Calculated properties

Q: What does PET-OMat-S (machine-learned potential) give for Sc2MnNbO7 [Cm]?
A: The bulk modulus is 107 GPa.

Task: estimate the r²SCAN result for TiAgAl2 [P-6m2].
Answer: bulk modulus 115 GPa

Task: estimate the PBEsol result for Na$_{2}$Ge$_{2}$O$_{5}$ (sodium digermanate) [C2/m].
Answer: bulk modulus 65 GPa

Q: What does PBEsol give for MoNb$_{2}$Si$_{2}$ (molybdenum niobium silicide) [P4/mbm]?
A: The bulk modulus is 219 GPa.